Formula, Space group, System, Functional, Remark, Result
Mg3Sc4Ru, P4/mmm, "neutral Ar interstitial, 32-atom cell, from the pure elements", DFT (PBEsol), -, formation energy 4.88 eV
monoclinic Nb4Pd4Si3Ge, #6, -, DFT (PBEsol), -, formation energy -0.71 eV/atom
monoclinic RuAsSe, #14, "(001)-oriented surface, 11.3 Å thin film", DFT (r2SCAN), -, mean distance to the nearest neighbour 2.388 Å; distance between the film's outermost nuclei 9.445 Å; shortest distance between two atoms 2.294 Å
tetragonal BaMg2Au2, #139, "Au_i^0 defect, pure-element reservoirs, 25-atom supercell", DFT (PBEsol), -, formation energy 0.77 eV
monoclinic Ag8Ga2Sb, #12, -, hybrid DFT (HSE06), -, formation energy 0.00 eV/atom
monoclinic Sr2Zr3O8, #12, -, MACE-MPA-0 (machine-learned potential), -, bulk modulus 98 GPa
HfSn3SSe7, P3m1, "Te substituting for Se (site 4 of 7), 1 in 21", optB88-vdW, doubtful: it includes the strain energy of another functional's geometry, substitution energy 0.55 eV
monoclinic Ga4TeSe2S, #6, -, r2SCAN+D3(BJ), -, bulk modulus 27 GPa
monoclinic OsBiSe, #14, "(010)-oriented surface, 16.0 Å thin film", OFR2, doubtful: it includes the strain energy of another functional's geometry, surface energy 1.07 J/m2
tetragonal PdCu2, #139, "(001)-oriented surface, 4.5 Å thin film", hybrid DFT (HSE06), -, calculated band gap 0.00 eV
orthorhombic CdHg3S2Te2, #38, "V_Te^0 defect (next to 4 Hg), pure-element reservoirs, 32-atom supercell", DFT (PBEsol), -, formation energy 1.43 eV
tetragonal CuHg2BSe4, #82, "Zn_Cu defect, on 1 of 5 sublattice sites", DFT (PBEsol), -, substitution energy -0.24 eV